Calculated properties

formation of CoHI(CO)₂(NO) from Co(CO)₂(NO) and HI by gas-phase oxidative addition / PBE0-D3(BJ)//ωB97X-D3(BJ) (remark: the same calculation in ωB97M-V missed its lab check on transition metals' reaction enthalpies; spin-contaminated; the path may end in a higher isomer of the product) / reaction enthalpy ΔHr (298 K) -61.0 kJ mol⁻¹
free pair of neutral rubidium and niobium atoms, lowest-lying electronic state obtained / scalar-relativistic r2SCAN / energy separation of the two lowest-lying electronic configurations found at an internuclear distance of 2 Å 0.16 eV / energy separation of the two lowest-lying electronic configurations found at an internuclear distance of 2.2 Å 0.31 eV / energy separation of the two lowest-lying electronic configurations found at an internuclear distance of 2.4 Å 0.60 eV / energy separation of the two lowest-lying electronic configurations found at an internuclear distance of 2.6 Å 0.53 eV / energy separation of the two lowest-lying electronic configurations found at an internuclear distance of 2.8 Å 0.39 eV
α-cristobalite SiO2(101) with 4.9 single silanols per nm², band of the bend of OH bonded to Si (the 3rd highest in wavenumber of 3 such; 3 modes per cell) at the reacting site after the step O-H* + Si(nPr)(OMe)3 → O-Si(nPr)(OMe)2* + MeOH, 1.6 nm² cell / rev-vdW-DF2 (remark: not checked against measurements; the product may have lower forms) / IR intensity per cell with the field normal to the surface 170 km/mol
bare W(110), reaction EtI → C2H5* + I* (EtI = iodoethane), 1.13 nm² cell, gas at 10 Pa / transition-state theory on optB88-vdW//r2SCAN+rVV10 (remark: r2SCAN+rVV10 missed its lab check on sticking probabilities; with estimated vibrations) / log10 of the net rate per site in s⁻¹ at 150 °C, ignoring competing reactions 4.3 / log10 of the net rate per site in s⁻¹ at 250 °C, ignoring competing reactions 4.3 / log10 of the net rate per site in s⁻¹ at 350 °C, ignoring competing reactions 4.2 / log10 of the net rate per site in s⁻¹ at 450 °C, ignoring competing reactions 4.2
the reaction CHCHCHC* → CHCHC* + CH* on Ru(10-11) / optB88-vdW//rev-vdW-DF2 (remark: the same calculation in rev-vdW-DF2 missed its lab check) / activation energy from the adsorbed reactant 0.79 eV
SiHOH* → OH* + SiH* on Mo(111) / harmonic transition-state theory on rev-vdW-DF2 (remark: this method missed its lab check on barriers) / log10 kf(200 °C) in s⁻¹ 9.4 / log10 kf(300 °C) in s⁻¹ 10.1 / log10 kf(400 °C) in s⁻¹ 10.6 / log10 kb (s⁻¹ per site, unit coverages) at 300 °C 7.2
amorphous HfO₂ surface bearing 6.7 OH groups per nm², reaction O-H* + MoCl5 → O-MoCl4* + HCl at a full inhibitor layer of ethanol (bound by EtOH + OH* → C2H5O* + H2O; 5.9 per nm²), less one molecule per cell,, lateral cell area: 1.19 nm² / HSE06-D3(BJ)//r2SCAN+rVV10 (remark: not checked against measurements; from a constrained structure, not a true saddle; its electronic state is in doubt; one patch of a glass that a learned potential made) / reaction barrier from the adsorbed state 0.19 eV
YCd3 in Cmcm, r2SCAN structure, axes c < a < b / PBEsol / ballistic-limit conductance per cross-sectional area, current crossing the (111) plane 0.522 ×10¹⁵ S/m²
β-Si3N4(0001) with 6.0 F and 6.0 NH per nm², C atom (in CH3; bonded to 3 H, and to Si of the surface) of reacted AlMe3 (split into C2H6AlF (with F from the slab, with no bond to the surface) and CH3 (on Si)), coverage 0.67 per nm² / r2SCAN ΔSCF on r2SCAN+rVV10 geometries (remark: not checked against measurements; other products may be lower) / C 1s CLS (reference: C bonded to 3 H and Al in TMAl gas) 0.36 eV / initial-state contribution to the C 1s core-level shift relative to C bonded to 3 H and Al in gas-phase AlMe3 1.68 eV / final-state (screening) part of the C 1s shift (relative to C bonded to 3 H and Al in gaseous AlMe3) -1.32 eV
reaction Mo(cyclo[CCHCHCHCH])(Cp)* → Mo(Cp)* + cyclo[CCHCHCHCH]* on Si-terminated Mo3Si(110) / optB88-vdW//rev-vdW-DF2 (remark: this method puts whole depositions too far uphill) / reaction energy E_rxn, non-interacting separate adsorbates -0.22 eV
InGaZnO₄ in the amorphous phase, O atom (bonded to 3 In and 1 Zn; 3.08 Å from the defect) at an O vacancy (charge 0; the missing O was bonded to 2 In and 2 Zn; nearest metals In at 1.4 Å, Zn at 1.8 Å, In at 2.4 Å, Zn at 2.8 Å and In at 3.8 Å) / r2SCAN (remark: such values missed their lab check; a learned potential made the glass) / ¹⁷O quadrupole coupling C_Q (eQV_zz/h) -2.25 MHz / EFG asymmetry parameter η 0.80
the Σ11 (441)/(-2-25)[1-10] asymmetric tilt grain boundary in fcc Al / PBEsol (remark: not checked against measurements; a lower structure may exist; the work of separation may be too high; may not be converged) / work of separation, W_sep 1.82 J/m^2
amorphous SiN:H containing 20 at.% hydrogen (modeled as Si₄₄N₆₂H₂₆), reaction Si-N + NH3 → Si-NH2 + H-N of one molecule with one Si-N bond, min. found across such bonds / r2SCAN on r2SCAN+rVV10 geometries (remark: barely checked against measurements; the glass is a bond-switching model; probably about 0.2 eV too low, to judge by coupled cluster on molecules; includes a lasting rearrangement of the glass) / transition state energy ETS (referenced to the free gas and pristine glass) 0.43 eV
HF attack on a Ga(OH)₂(H₂O)-PH₂ cluster representing GaP with Ga–P bond rupture in aqueous medium, 2 added explicit waters, c(etchant) = 1 mol/L, via initial addition of the new group to the metal / ωB97M-V/C-PCM//B3LYP-D4 (remark: this method missed its lab check; the change with temperature is unreliable; the metal has fewer neighbors than in many solids, so may react far more easily than its film; the metal may hold too few waters; ωB97M-V's barriers on metals are below measured ones) / log10 k (Eyring, per bond, k in s⁻¹, 80 °C, 1 M etchant) 2.7
gaseous AlHEt2⁻, doublet, anion of: diethylhydridoaluminium / ωB97X-D3(BJ) (remark: the ion is at best metastable) / energy of zero-point vibrations 3.650 eV
monoclinic (P21/c) HfO2 with Al on 12.5% of the cation sites, Ge on 6.25% of the cation sites and compensating vacancies on 3.12% of the O sites, stress-free, one quasi-random Hf26Al4Ge2O62 cell / r2SCAN+rVV10 / mass per unit volume 9.139 g/cm3 / effective polar optical phonon frequency 328 1/cm
wurtzite AlN with 8.33% Ca and 8.33% Si on the cation sublattice, film orientation (0001), +1% biaxial strain, Al₄₀Ca₄Si₄N₄₈ simulation cell, one quasi-random structure / r2SCAN+rVV10 / cell volume divided by the number of cation sites 21.79 Å3 / axial ratio 1.576 / mean u parameter 0.3846 / half the trace of the in-plane stress tensor (tensile positive) 4.0 GPa
gaseous Zn(dmae)2, dmae: 2-dimethylaminoethoxo / PBE0-D3(BJ) / permanent dipole moment 4.04 D / HOMO energy, E_HOMO -6.07 eV / computed frontier orbital energy gap 5.72 eV / vibrational zero-point energy 759.1 kJ mol⁻¹ / entropy at 298 K and standard pressure 521 J/(mol K) / wavenumber of the strongest IR-active mode in the harmonic approximation 1151 1/cm
transition state of the gas-phase silylation Ru(CH3)Cp(CO)2 + Si2H6 → Ru(SiH3)Cp(CO)2 + SiH3CH3, reaction path with 2S+1 = 1 / ωB97X-D3(BJ) / imaginary-mode wavenumber (magnitude) 126 1/cm / Ru···Si separation in the additional bonding contact between the reactants 2.47 Å / Mayer bond order (MBO) of the additional Ru–Si bond linking the reactants 0.55 / Hirshfeld charge of the first reactant fragment 0.14 e
intergranular self-diffusion of titanium along the (101̄2)[12̄10] symmetrical tilt boundary in its hcp phase / r2SCAN (remark: this method missed its lab check; the host has moments that may be an artifact) / Ti SIA migration energy along [12̄10] 0.23 eV / Ti SIA migration energy along [101̄1̄] 0.47 eV
gas-phase reaction AlH2(iPr-amd) → AlH2(CH3CH(CH3)NC(CH3)NCHCH3) + CH3, iPr-amd: N,N'-diisopropylacetamidinate / CCSD(T)//PBE0-D3(BJ) (remark: not checked against measurements; a structure keeps a stray imaginary mode) / heat of reaction, ΔH, at 298 K 327.0 kJ mol⁻¹
TiN(111) with a full layer of O in place of the next N layer, with adsorbed H₂O₂, coverage 1.08 × 10¹⁴ cm⁻², molecular state / r2SCAN+rVV10 (remark: not checked against measurements; an idealized termination; at best metastable, as a reacted form is lower in r2SCAN+rVV10) / ΔE_ads (negative means binding) -0.39 eV
single Ru adatom on the Co(0001) surface whose outermost layer is one-quarter Pd / r2SCAN+rVV10 (remark: this method missed its lab check on metal adatoms; the added element's arrangement is assumed) / adatom binding energy relative to the free atom (negative = bound) -5.098 eV
the gas-phase dissociative electron attachment e⁻ + CuCl(NCMe) → Cu(NCMe)⁻ (as loosely held pieces) + Cl, NCMe: acetonitrile / r2SCAN-D4//ωB97X-D3(BJ) (remark: not checked against measurements) / thermochemical reaction threshold ΔE(0 K) 4.13 eV
polar Pca2₁ phase of Hf₀.₅Zr₀.₅O₂ with 6.25 cat.% Y and compensating vacancies on 1.56% of O sites, coherently strained (111) film, -2% biaxial, disorder represented by one Hf₁₅Zr₁₅Y₂O₆₃ quasirandom cell, single ferroelectric domain, 1-axis long, 3-axis parallel to the fluorite-referenced polarization / LDA (remark: not checked against measurements) / elastic constant C11 427 GPa / elastic constant C22 405 GPa / elastic constant C33 386 GPa / elastic constant C23 144 GPa / elastic constant C13 158 GPa / elastic constant C12 194 GPa
a 6-atom Co cluster on monolayer h-BN, lowest form found, unreacted with the surface / rev-vdW-DF2 (remark: the same calculation in r2SCAN+rVV10 missed its lab check) / cluster binding energy per atom vs. separated adatoms on the surface (positive = bound) 2.38 eV / detachment energy of one atom to an isolated adatom 3.66 eV / formation energy per metal atom (reference: bulk metal) 2.23 eV / cluster binding energy per atom with respect to atoms in vacuum (> 0 if bound) 2.94 eV / energy required to break up into separate 4- and 2-atom clusters on the surface 4.07 eV / energy required to break up into separate 3- and 3-atom clusters on the surface 4.88 eV
hydroxylated α-Al2O3(0001), with 15.3 bridging OH per nm², reaction O-H* + (O)2HfCl2* → (O)3HfCl* + HCl (later ligand exchange; following O-H* + HfCl4 → O-HfCl3* + HCl and then O-H* + O-HfCl3* → (O)2HfCl2* + HCl; the grafted Hf is bonded to two O and two OH of the surface), 1.37 nm² cell / ωB97M-V//r2SCAN+rVV10 (remark: r2SCAN+rVV10 missed its lab check on barriers; no saddle was found) / E_act 1.34 eV / energetic span δE, max(Ej − Ei) with state j after state i, desorption included 1.34 eV
reaction Ru(Cp)* → Ru* + (Cp)* on Al-terminated RuAl(100) / rev-vdW-DF2 (remark: this method missed its lab check; no saddle, and the path may rise further; the top lies below the separated reactants or products) / top of the proposed energy profile, referenced to the adsorbed reactant 1.39 eV
amorphous indium zinc oxide with an atomic In:Zn ratio of 1:1, O atom (bonded to 3 In and 1 Zn; 3.05 Å from the defect) at an O vacancy (charge +2; the missing O was bonded to 2 In and 1 Zn; nearest metals In at 2.0 Å, In at 2.1 Å, Zn at 2.8 Å, Zn at 3.3 Å and Zn at 3.5 Å) / r2SCAN (remark: not checked against measurements; a learned potential made the glass; without the cell's charged background, about 0.2 eV higher per unit of positive charge; with the core hole its sign may differ) / initial-state oxygen 1s core-electron binding energy minus its mean value in the film without defects 0.28 eV / initial-state O 1s core-level binding energy shift relative to the same atom in the defect-free structure 0.18 eV
an isolated pair of neutral Be and Os atoms, lowest electronic state found, classical scattering by the repulsive part of the potential, by centre-of-mass energy / scalar-relativistic PBE0 (remark: not checked against measurements) / σMT(E = 100 eV) 2.34 Å² / σMT(E = 300 eV) 1.33 Å² / σMT(E = 1000 eV) 0.629 Å² / σMT(E = 3000 eV) 0.279 Å²
clean (100) surface of silicon with p(2×2) ordering of buckled dimers, Cl atom (bonded to Si of the surface; one of 2 alike) of reacted Cl2 (split into 2 × Cl (on Si)), coverage 0.85 × 10¹⁴ cm⁻² / PBEsol ΔSCF on r2SCAN+rVV10 geometries (remark: not checked against measurements; other products may be lower) / chemical shift ΔEb of the chlorine 2p3/2 binding energy relative to chlorine bonded to chlorine in Cl₂ vapour -3.99 eV
gaseous PBr3⁺, doublet, cation of: phosphorus tribromide / ωB97X-D3(BJ) / P partial atomic charge (Hirshfeld) 0.34 e / per-atom Br Hirshfeld charge 0.22 e / Hirshfeld spin population on the P atom 0.49 / per-atom Br Hirshfeld spin population 0.17